compound  case  functional  remark  result
tetragonal ZnSnP2(100) covered by tetragonal BaSrTi2O6(110) [perovskite (100)]  -  r²SCAN+rVV10  -  work of separation 0.37 J/m²; shortest distance across 1.67 Å; interface dipole -3.59 eV
Si-ended V3Si(111) (A15 structure) with an Ag(111) overlayer  -  r²SCAN+rVV10  -  work of separation 2.30 J/m²; work of adhesion (at most twice the metal's surface energy) 2.30 J/m²; contact angle 31 degrees; spacing 1.85 Å
tetragonal MoSi2(001)/HfO2(010) [Pbca] Schottky contact  -  r²SCAN+rVV10 with HSE06 band edges  this method failed a lab check: a barrier's change between two metals on one substrate  electron barrier 0.86 eV; hole barrier 5.15 eV
F-terminated diamond(110) contacted by CoSi2  -  DFT-r2SCAN  -  interface energy -1.99 J/m²
AgSbO3/PbTiO3 interface, pseudomorphic on AgSbO3(001)  -  a dielectric-dependent hybrid with spin–orbit coupling  -  hole barrier from the first layer into the second -0.576 eV; theoretical first layer's gap 1.001 eV; theoretical second layer's gap 2.404 eV
6H-SiC(000-1) contacted by TaPt2  -  r²SCAN with HSE06 band edges  this method failed its lab check  electron barrier 1.44 eV; hole barrier 1.47 eV
cubic VN(100)/cubic CdSe(100) Schottky contact  -  r²SCAN+rVV10 with HSE06 band edges  this method failed a lab check: a barrier's change between two metals on one substrate  electron barrier -0.10 eV; hole barrier 1.49 eV
cubic PbSe(100) covered by cubic CsF(100)  -  r²SCAN+rVV10  -  work of separation 0.36 J/m²; shortest distance across 3.07 Å; interface dipole -1.57 eV
Y2Au on Ge(110)  -  r²SCAN with HSE06 band edges  this method failed its lab check  electron barrier 0.41 eV; hole barrier 0.25 eV
orthorhombic HfGeTe4(010) with a perovskite YScO3(100) overlayer  -  r²SCAN+rVV10 with HSE06 band edges  -  valence offset (film less substrate) -2.74 eV; conduction offset (film less substrate) 2.91 eV
Cd substituting for Al, Ga or In at the In0.5Al0.5As/In0.5Ga0.5As(001) interface  1.44×10¹⁴ cm⁻²  DFT-HSE06  -  energy relative to the main interface site (in place of Ga, in the interior of In0.5Ga0.5As) -0.02 eV; energy relative to the main interface site (in place of Ga, in the fourth atomic layer of In0.5Ga0.5As) 0.00 eV; energy relative to the main interface site (in place of Ga, in the second atomic layer of In0.5Ga0.5As) 0.01 eV; energy relative to the main interface site (in place of Al, in the interior of In0.5Al0.5As) 0.11 eV
Al0.5Ga0.5As/GaAs(001) heterojunction with an interfacial F interstitial  1.56×10¹⁴ cm⁻²  DFT-r2SCAN  -  energy relative to the main interface site (as an interstitial, in the interior of GaAs) 0.85 eV; energy relative to the main interface site (as an interstitial, in the interface) 0.00 eV; energy relative to the main interface site (as an interstitial, in the interior of Al0.5Ga0.5As) 0.06 eV
cubic CrN(100) covered by fcc Pd(110)  -  r²SCAN+rVV10  this method failed a lab check: work of separation  work of separation 2.41 J/m²
MAX-phase Ti2AlN(0001)/TiO2(101) [I41/amd] Schottky contact  -  r²SCAN+rVV10 with HSE06 band edges  this method failed a lab check: a barrier's change between two metals on one substrate  electron barrier 0.07 eV; hole barrier 3.52 eV
P63mc AlN(10-10) on Fm-3m ScN(100)  -  r²SCAN+rVV10 with HSE06 band edges  -  valence offset (film less substrate) -1.65 eV; conduction offset (film less substrate) 3.07 eV
GaAs0.125P0.875/In0.0625Al0.875Ga0.0625P interface, pseudomorphic on GaAs0.125P0.875(001)  -  HSE06 with spin–orbit coupling  -  electron barrier from the first layer into the second -0.540 eV; hole barrier from the first layer into the second 0.583 eV; theoretical first layer's gap 2.149 eV; theoretical second layer's gap 2.192 eV